First-principles data

Compound, Symmetry, Method, Transverse speed of sound in a polycrystal [km/s], Elastic Debye temperature [K]
KAg2Cl3, Immm, DFT (PBEsol), 1.310, 151.3
SrCa3SiGeO8, C2, DFT (PBEsol), 3.274, 454.3
KRb2YI6, R-3, DFT (PBEsol), 0.900, 83.48
Na4Ag2PSb, Amm2, DFT (PBEsol), 2.013, 232.9
LaY2AlN, P4/mmm, DFT (r2SCAN), 3.406, 392.2
CuIrSnS4, Imma, DFT (PBEsol), 2.723, 342.6
Zr4AgAu3Zn4, Imm2, SevenNet-0 (machine-learned potential), 1.490, 190.4
CsKAuAs, Ama2, HSEsol+SOC, 1.107, 116.0
SrCaI2Br2, P-1, DFT (PBEsol), 1.486, 152.1
GeSiS2Se2, C2, DFT (r2SCAN), 2.186, 245.4
RbKNaRhH6, P3m1, hybrid DFT (HSE06), 1.927, 245.0
Ca3Sn2GeTe6, P1, DFT (PBEsol), 1.980, 209.6
MgPSe2Br, C2/m, DFT (PBEsol), 2.098, 241.2
Pd2AlSn3, Pn-3m, PET-OMAD-S (machine-learned potential), 1.723, 210.4
HfZr2Ru3Fe3Si3, Imm2, DFT (PBEsol), 3.373, 470.1
FePt4Ni4, I4/mmm, DFT (PBEsol), 2.589, 369.9